crystal & functional & remark & result \\
\hline
SiHCl$_{3}$ on the (111) surface of molybdenum & rev-vdW-DF2 & some starts fell apart, so it may be short-lived & zero-point energy change on adsorption -0.04 eV; net Bader charge on the adsorbate -0.19 e; work function change on adsorption (one adsorbate per 1.2 nm²) -0.33 eV; highest harmonic wavenumber of the adsorbate 1941 cm-1 \\
CH4 adsorbed on Si-terminated C54-TiSi2(111) & rev-vdW-DF2 & - & zero-point energy change on adsorption 0.02 eV; net Bader charge on the adsorbate -0.02 e; work function change on adsorption (one adsorbate per 1.36 nm²) -0.02 eV; highest harmonic wavenumber of the adsorbate 3057 cm-1 \\
BH$_{2}$OC(CH$_{3}$)(CHC(CH$_{3}$)(O))* on Ru(10$\bar{1}$1) & rev-vdW-DF2 & some starts fell apart, so it may be short-lived & zero-point energy change on adsorption -0.17 eV; net Bader charge on the adsorbate -0.84 e; work function change on adsorption (one adsorbate per 0.93 nm²) -0.52 eV; highest harmonic wavenumber of the adsorbate 3038 cm-1 \\